Calculated properties

Crystal	Symmetry	Theory	Remark	Formation energy referenced to the Pca21 phases of GeO and SnO [meV/atom]
ordered Sn0.5Ge0.5O	Pc	r2SCANh	doubtful: it includes the strain energy of another functional's geometry	-12.21
ordered Sn0.25Ge0.75O	P1	SevenNet-0 (machine-learned potential)	doubtful: it includes the strain energy of another functional's geometry	-9.366